compound & case & method & remark & result \\
\hline
SiH$_2$I adsorbate on NiSi$_2$(111), Si-terminated & - & rev-vdW-DF2 & - & net Bader charge of the adsorbate -0.03 e; work function change upon adsorption at one adsorbate per 1.15 nm² 0.06 eV; maximum harmonic vibrational wavenumber of the adsorbate 2144 cm^-1 \\
2H-MoTe$_2$ (space group P63/mmc) with Ta replacing 3.12% of the Mo atoms (4.1×10²⁰ cm⁻³) & layered bulk, periodic dopants (q = 0), undoped r2SCAN+rVV10 cell, w/o SOC & LAK on r2SCAN+rVV10 geometries & the same calculation in HSE06 missed its lab check & rigid-band optical effective mass of the undoped host along the c axis at the same hole density 1.81 m0; optical (conductivity) effective mass of holes normal to the c axis (undoped host, RBA, same carrier density) 0.965 m0 \\
gas-phase dissociative electron attachment e⁻ + AlMe3(NHMe2) → AlMe2(NHMe2)⁻ + CH3 & - & CCSD(T)//ωB97X-D3(BJ) & not checked against measurements & E$_{th}$ (thermochemical, 0 K) 3.40 eV \\
amorphous In-Ga-Zn oxide (In:Ga:Zn = 1:2:1) & O atom (bonded to 1 In, 1 Ga and 2 Zn; 3.16 Å from the defect) at an O vacancy (charge 0; the missing O was bonded to 1 In, 2 Ga and 1 Zn; nearest metals Ga at 1.6 Å, In at 1.6 Å, Zn at 1.9 Å, Ga at 3.2 Å and Ga at 3.2 Å) & HSE06 on r2SCAN geometries & such values missed their lab check; a learned potential made the glass; includes a lasting rearrangement of the glass & ¹⁷O quadrupole coupling C_Q (eQV_zz/h) 2.28 MHz \\
antiparallel bilayer of BN in Ab Cb stacking & stacking sequence read from the bottom up, capital letters denote anions & HSE06 on r2SCAN+rVV10 geometries & not checked against measurements & computed band gap 5.5 eV \\
SiO$_2$ in non-crystalline form & reaction Si-O + CH3OH → Si-OCH3 + H-O of one molecule with one Si-O bond, before reaction, molecule next to a 1.61 Å scissile bond chosen as representative, where the attacked silicon has 4 O ligands and the leaving oxygen binds 2 Si at 158° to the bond & r2SCAN+rVV10 & a learned potential made the glass & r(Si_attacked–O_leaving) 1.60 Å; separation between the Si under attack and the incoming molecule's O 4.20 Å; interatomic distance between the reacting molecule's O and the migrating H 0.97 Å; O(leaving)–H(transferred) distance 4.54 Å \\
gas-phase reaction Ir(iPr-fmd)3 → Ir(iPr-fmd)2 + iPr-fmd & iPr-fmd: N,N'-diisopropylformamidinato & ωB97M(2)//PBE0-D3(BJ) & not checked against measurements & ΔH$_{diss}$(298 K) of the bond 306.2 kJ mol⁻¹ \\
Fe on Mo's site beside an adatom of H in free-standing monolayer 2H-MoS2 & - & HSE06 & may be a broken-symmetry spin state; such sites, shapes and spins missed their lab check & μ$_{spin}$, net, at charge +2 1 μB; μ$_{spin}$, net, at charge 0 1 μB \\
amorphous Ga-Zn oxide (Ga:Zn = 1:5) & O atom (bonded to 1 Ga and 3 Zn at 1.87 to 2.06 Å) (the higher in coupling of 2 such), defect-free, quenched sample 1 & LAK on r2SCAN geometries & such values missed their lab check; a learned potential made the glass & ¹⁷O quadrupole coupling C_Q (eQV_zz/h) 2.13 MHz \\
regular O atom near the a-HfO$_2$/a-In$_2$O$_3$ interface & 4.2 Å into the amorphous In2O3 from interface 2, total charge +1, reaction: O-H → H on another O, sought towards the channel's middle & HSE06 + transition-state theory with a kT/h prefactor & one path at one site in one model; an end point may not be fully relaxed; may include a change elsewhere in the stack; the reactants have a lower arrangement; not checked against measurements & log10(k$_f$/s⁻¹) with zero-point energy correction at 125 °C 9.2; log10(k$_f$/s⁻¹) with zero-point energy correction at 400 °C 10.9 \\
pristine Ru(0001) against a methylated amorphous SiO$_2$ model of SiOCH bearing 2.8 Si-CH$_3$ and 1.4 OH groups per nm² & initial uptake of RuO4 after the inhibitor acetic acid (100 Pa; a layer with a one-molecule gap in each cell wherever it stays, which leaves SiOCH with none), precursor partial pressure 10 Pa & transition-state theory on rev-vdW-DF2//r2SCAN+rVV10 (no better than guessing on published processes) & this method missed its lab check on sticking probabilities; first steps on ideal surfaces, not a film's selectivity; one patch of a glass that a learned potential made; the slab may have a lower form; this approach missed its lab check on selectivity; uptake on Ru(0001) is rough; uptake on SiOCH may be too low & lg of the substrate-to-substrate uptake rate ratio, Ru(0001) divided by SiOCH, T = 150 °C 13.8; lg of the substrate-to-substrate uptake rate ratio, Ru(0001) divided by SiOCH, T = 250 °C 11.9; lg of the substrate-to-substrate uptake rate ratio, Ru(0001) divided by SiOCH, T = 350 °C 10.6 \\
bare tungsten(110) & reaction Hf(MeCp)2Me(OMe) → C14H19HfO* + H* (by C-H scission; Hf(MeCp)2Me(OMe) = methoxo(methyl)bis(methylcyclopentadienyl)hafnium) at a full inhibitor layer of ethanol (bound by EtOH → C2H5O* + ½ H2; 6.7 per nm²), lateral cell area 1.48 nm², under 10 Pa of gas & transition-state theory on rev-vdW-DF2//r2SCAN+rVV10 & not checked against measurements; a product has no bond to the surface, and might desorb; an unconfirmed saddle; assumes that the H is carried off; its electronic state is in doubt; the inhibitors move aside, over an unknown barrier; with estimated vibrations & log10 of the site-normalised net rate (s⁻¹) at 150 °C, parallel reactions not considered -30.1; log10 of the site-normalised net rate (s⁻¹) at 250 °C, parallel reactions not considered -25.2; log10 of the site-normalised net rate (s⁻¹) at 350 °C, parallel reactions not considered -21.8 \\